[rVV10] Hf2ZrSeTe5 (space group P3m1), Nb substituting for Hf (next to 6 Te), 1 in 8: DOS near E_F (about ±0.4 eV) = 0.331 states/eV per atom
[SCAN+rVV10] rutile MoO2 (space group P42/mnm), (110) surface, 3.5 Å film: DOS near E_F (about ±0.2 eV) = 0.753 states/eV per atom